Compound; Symmetry; Method; E_f [eV/atom]; measured
Zr2NiSb2; P63/mmc; DFT-r2SCAN; -0.70; -
Rh4ZnAl3 intermetallic; Pmmm, orthorhombic; DFT-r2SCAN; -1.03; -
FeRh5Zn2B2 (iron rhodium zinc boride); P4/mbm, tetragonal; DFT-r2SCAN; -0.37; -
Na3CeI4Br2; C2, monoclinic; r2SCAN+U; -1.70; -
TbAl3Cl12; P3112; r2SCAN+rVV10; -2.03; -
Au4SnSb2; C2/c; DFT-r2SCAN; -0.01; -
BaIn6Ge2 (barium indium germanide); P4/mmm, tetragonal; DFT-r2SCAN; -0.18; -
Zr3Pd4Sb4 (zirconium palladium antimonide); Pm, monoclinic; DFT-r2SCAN; -0.76; -
Y2W2O7(TeO3)2; P-1, triclinic; DFT-r2SCAN; -2.42; -
Eu2SnO4; Pbam; DFT-r2SCAN; -2.61; -
Mg5Sn4Bi; P4/mmm; DFT-r2SCAN; -0.07; -
La4Pt3Sn intermetallic; Pmm2, orthorhombic; DFT-r2SCAN; -1.14; -
SrSnSb (strontium tin antimonide); P4/nmm, tetragonal; r2SCAN+rVV10; -0.72; -
Rb2Au2SeS; Amm2; r2SCAN+rVV10; -0.83; -
Ba2MgMo4(P2O7)4; P1, triclinic; r2SCAN+U; -2.51; -
C10H8N2O2S; P-1, triclinic; r2SCAN+rVV10; -0.06; -
NbV2Ga2 intermetallic; P4/mbm, tetragonal; DFT-r2SCAN; -0.25; -
Ti6RuAl intermetallic; C2/m, monoclinic; DFT-r2SCAN; -0.29; -
C18H20N6O6; P-1, triclinic; r2SCAN+rVV10; -0.16; -
Sc4RuRh2; R-3m; DFT-r2SCAN; -0.75; -
Y2WMoSi2C; Cm, monoclinic; DFT-r2SCAN; -0.64; -
La12AgIn3 intermetallic; P4/mmm, tetragonal; DFT-r2SCAN; -0.29; -
La3Mg4Ge4 (lanthanum magnesium germanide); Immm, orthorhombic; DFT-r2SCAN; -0.65; -
Ca8AuAs5 (calcium gold arsenide); I-4, tetragonal; r2SCAN+rVV10; -1.32; -
SrCaBi3 intermetallic; Pnna, orthorhombic; r2SCAN+rVV10; -0.81; -
Co3Zn intermetallic; P4/mmm, tetragonal; DFT-r2SCAN; 0.01; -
KCuAsCl6; C2, monoclinic; r2SCAN+rVV10; -1.13; -
PrSi2 (praseodymium silicide); I41/amd, tetragonal; DFT-r2SCAN; -0.64; PrSi2 (phase not stated): formation enthalpy = -184.5 kJ/mol
C3H14N2O11S2U; P2/c; r2SCAN+rVV10; -1.11; -
Sc3PtC4 (scandium platinum carbide); Immm, orthorhombic; DFT-r2SCAN; -0.58; -
PuTiO5 (plutonium titanium oxide); C2/m, monoclinic; DFT-r2SCAN; -2.87; -
Pd2PtAg; R-3m; DFT-r2SCAN; -0.03; -